* hexagonal La2O3 (P-3m1), F on O's site next to N on O's site, charge 0, on the O site with 6 La at 2.73 Å and the O site with 4 La at 2.37 to 2.45 Å: DFT-r2SCAN average partial charge from Bader analysis of 2 lanthanum atoms 2.1 Å away from the defect center 2.01 e, atoms-in-molecules (AIM) charge of one lanthanum atom 2.9 Å from the defect's center 2.08 e, partial charge q from Bader analysis of one La atom 3.5 Å away from the defect center, the lower in signed value of 2 types there 2.02 e, Bader charge of one La atom 3.5 Å from the defect center (higher value of the 2 types at that distance) 2.09 e, average partial charge from Bader analysis of 2 oxygen atoms 3.6 Å away from the defect center -1.36 e, average partial charge from Bader analysis of 2 oxygen atoms 3.7 Å away from the defect center -1.37 e